Zr₂S₂SeTe in Pm, No. 6
functional: PBE+D3(BJ)
⟨dNN⟩ (Zr site, 6-fold coordination): 2.694 Å

ZrPtS2Se2 in Pm
functional: PBE+D3(BJ)
⟨dNN⟩ (Zr site, 6-fold coordination): 2.616 Å

Zr3S2Se2Te2 in C2/m
functional: rev-vdW-DF2
⟨dNN⟩ (Zr site, 6-fold coordination): 2.724 Å

ZrHf₂SiO₈ in Pm, No. 6
functional: DFT-r2SCAN
⟨dNN⟩ (Zr site, 6-fold coordination): 2.090 Å

ZrSiO4 in P21/c
functional: DFT-PBEsol
⟨dNN⟩ (Zr site, 6-fold coordination): 2.086 Å

Hf₂TiZrO₈ in P2/m, No. 10
functional: DFT-PBE
⟨dNN⟩ (Zr site, 6-fold coordination): 2.106 Å

HfZrO4 in Pc
functional: DFT-r2SCAN
⟨dNN⟩ (Zr site, 6-fold coordination): 2.147 Å

Zr₂HfGeSi₂N₈ in Cm, No. 8
functional: DFT-PBEsol
⟨dNN⟩ (Zr site, 6-fold coordination): 2.195 Å

Zr4S3Se3Te2 in Pm
functional: PBE+D3(BJ)
⟨dNN⟩ (Zr site, 6-fold coordination): 2.708 Å

Hf₂ZrGeO₈ in P2/m, No. 10
functional: DFT-PBEsol
⟨dNN⟩ (Zr site, 6-fold coordination): 2.087 Å

ZrSn₂Se₆ in C2/m, No. 12
functional: rev-vdW-DF2
⟨dNN⟩ (Zr site, 6-fold coordination): 2.717 Å

Zr₆CN₅ in C2/m, No. 12
functional: DFT-PBEsol
⟨dNN⟩ (Zr site, 6-fold coordination): 2.288 Å

Zr2SSe2Te in Cm
functional: PBE+D3(BJ)
⟨dNN⟩ (Zr site, 6-fold coordination): 2.701 Å

ZrTaNb5N7 in Cm
functional: DFT-PBEsol
⟨dNN⟩ (Zr site, 6-fold coordination): 2.228 Å

HfZrSe2Te2 in P2/m
functional: DFT-r2SCAN
⟨dNN⟩ (Zr site, 6-fold coordination): 2.775 Å

ZrSn₂SiO₈ in C2/m, No. 12
functional: DFT-PBE
⟨dNN⟩ (Zr site, 6-fold coordination): 2.113 Å

TaZrTe₄ in P2/m, No. 10
functional: PBE+D3(BJ)
⟨dNN⟩ (Zr site, 6-fold coordination): 2.863 Å

ordered Ti₀.₂₅Zr₀.₇₅O₂ in P2/m, No. 10
functional: DFT-PBEsol
⟨dNN⟩ (Zr site, 6-fold coordination): 2.089 Å

ZrSn3O8 in P2
functional: DFT-PBEsol
⟨dNN⟩ (Zr site, 6-fold coordination): 2.106 Å

ZrSnS₂Se₂ in Pm, No. 6
functional: PBE+D3(BJ)
⟨dNN⟩ (Zr site, 6-fold coordination): 2.643 Å